Task: estimate the DFT-r2SCAN result for P at the O position (3-fold site) in beta-cobalt(II) sulfate (1 in 32) (remark: not the ground state).
Answer: substitution energy 5.0 eV

Q: What does r²SCAN+rVV10+SOC give for Ti at the vanadium position in NiV$_{2}$Se$_{6}$ (#12) (1 in 6) (remark: doubtful: it includes the strain energy of another functional's geometry)?
A: The substitution energy is -1.0 eV.

Task: estimate the r²SCAN+rVV10 result for S at the Te position (site 1 of 2) in SnTe$_{2}$ (tin ditelluride) (#186) (1 in 16).
Answer: substitution energy -0.3 eV

Q: What does r²SCAN+D3(BJ) give for Te at the Sb position (site 3 of 4) in ordered GaAs$_{0.375}$Sb$_{0.625}$ (#38) (1 in 10) (remark: doubtful)?
A: The substitution energy is 0.3 eV.

Task: estimate the DFT-PBEsol result for P at the S position (site 1 of 3) in Cd$_{5}$Zn$_{3}$S$_{3}$Se$_{5}$ (#156) (1 in 9).
Answer: substitution energy 2.0 eV

Task: estimate the PET-MAD-S 1.6 (machine-learned potential) result for Ge at the Ga position in In$_{2}$GaAl$_{3}$As$_{6}$ (#1) (1 in 4).
Answer: substitution energy 0.9 eV

Q: What does DFT-PBEsol give for O at the N position in Ti$_{6}$CN$_{2}$ (#136) (1 in 8)?
A: The substitution energy is -1.6 eV.

Q: What does DFT-HSE06 give for Fe substituting for Co (4-fold site) in Co5B2P (Fmmm) (1 in 20) (remark: doubtful: it includes the strain energy of another functional's geometry)?
A: The substitution energy is 0.2 eV.

Task: estimate the DFT-r2SCAN result for Cd substituting for W in BaWO4 (C2/c) (1 in 4).
Answer: substitution energy 12.6 eV

Q: What does DFT (LDA) give for Cl at the Se position (next to 2 Nb and 1 Rh) in RhNbSe$_{2}$Te$_{2}$ (#6) (1 in 8) (remark: doubtful: it includes the strain energy of another functional's geometry)?
A: The substitution energy is -0.3 eV.

Q: What does DFT-HSE06 give for S substituting for Br (site 1 of 2) in Ag2SnGeBr6 (R3) (1 in 18) (remark: doubtful: it includes the strain energy of another functional's geometry)?
A: The substitution energy is 1.7 eV.

Task: estimate the DFT-HSE06 result for O at the N position (next to 4 Sc and 2 Y) in Y$_{2}$Sc$_{3}$InN$_{6}$ (#10) (1 in 12) (remark: doubtful: it includes the strain energy of another functional's geometry).
Answer: substitution energy -2.6 eV

Q: What does PET-MAD-S 1.6 (machine-learned potential) give for In at the Sn position (site 4 of 5) in AuCu$_{6}$Sn$_{5}$ (#6) (1 in 10) (remark: doubtful: it relaxed to a cell whose proportions differ from the given one's by over 8%)?
A: The substitution energy is -0.1 eV.

Task: estimate the DFT-r2SCAN result for W at the Zr position in MgZr$_{2}$As$_{2}$ (#127) (1 in 12).
Answer: substitution energy 3.6 eV

Task: estimate the PET-OMat-S (machine-learned potential) result for Mn at the Ti position (next to 8 Pt, 2 Ta and 2 Ti) in Ti$_{2}$TaPt$_{3}$ (#74) (1 in 12).
Answer: substitution energy 0.9 eV

Q: What does PET-MAD-S 1.6 (machine-learned potential) give for Br at the Te position in Ag$_{2}$ZnGeTe$_{4}$ (#121) (1 in 16)?
A: The substitution energy is -0.4 eV.

Task: estimate the DFT-r2SCAN result for Sn at the Si position in Mg$_{2}$SiO$_{4}$ (magnesium orthosilicate) (#36) (1 in 6).
Answer: substitution energy 3.7 eV

Q: What does DFT-HSE06 give for Sr at the K position in KNaLi$_{2}$S$_{2}$ (#99) (1 in 4) (remark: doubtful: it includes the strain energy of another functional's geometry)?
A: The substitution energy is 0.6 eV.

Task: estimate the DFT-HSE06 result for Ta at the Zr position (next to 4 Al, 4 Pd and 4 Zr) in Zr$_{3}$Pd$_{2}$Al (#123) (1 in 12).
Answer: substitution energy 0.8 eV

Q: What does DFT-HSE06 give for Mn at the Au position in NbAu$_{2}$ (#191) (1 in 18) (remark: doubtful)?
A: The substitution energy is 0.1 eV.

Task: estimate the DFT-PBEsol result for I substituting for Cl in RbBr2Cl (P-1) (1 in 6).
Answer: substitution energy 0.3 eV

Q: What does PBEsol+D3 give for Bi at the Ge position in GeSe$_{2}$ (germanium diselenide) (#122) (1 in 16) (remark: doubtful: it includes the strain energy of another functional's geometry)?
A: The substitution energy is 1.4 eV.

Task: estimate the DFT-PBEsol result for Sb at the Pb position (site 7 of 9) in Pb$_{5}$Ge$_{3}$O$_{11}$ (lead germanate) (#143) (1 in 15).
Answer: substitution energy 1.7 eV

Q: What does OFR2 give for Pd at the Au position (site 1 of 5) in Au$_{5}$In$_{9}$Sn (#8) (1 in 15) (remark: doubtful: it includes the strain energy of another functional's geometry)?
A: The substitution energy is -0.5 eV.